Computed values

Hf2TiVO8 (Cm), N on the O site (next to 1 Hf, 1 Ti and 1 V), 12.5% N doping; r²SCAN0; theoretical largest E_g near the Fermi energy 3.859 eV; theoretical electronic gap between occupied and empty levels 3.859 eV; total magnetic moment per cell 0.000 μ_B; maximum local spin moment 0.000 μ_B